Computed values

crystal; symmetry; case; theory; result; observed
KTlIn2Cl4; P2/m; -; PBEsol; "mean electronic dielectric constant ε_∞ 4.413; orientationally averaged refractive index in the long-wavelength limit 2.101"; -
KBrI6; R-3m; -; PBEsol; ΔE_f -0.6 eV per atom; -
Ag2Ga2STe3; P1; ordered, space group P1, 58% unlike pairs; r²SCAN; relative energy vs. C2 ordering 54.47 meV per atom; -
rock-salt tin telluride; -; +1.5% uniaxial deformation along [111], cell otherwise fixed; M06-2X; "theoretical lowest direct band-gap energy E_dir 2.297 eV; median energy of optical excitations 3.794 eV"; unstrained SnTe (rock-salt, Fm-3m): band gap 0.3 eV (0 K, direct)
CrPt2Al; P4/mmm; -; MS2; net magnetic moment μ 0.0 Bohr magnetons per atom; -
Sr2Zr3O8; C2/m; -; HSE06; ΔE_f -3.5 eV per atom; -
C15 ZrFe2; Fd-3m; -; mBEEF; ΔE_f -0.3 eV per atom; formation enthalpy -75 kJ/mol
Ca4Ga6O12S; I-43m; -; PBEsol; theoretical bandgap energy 2.9 eV; -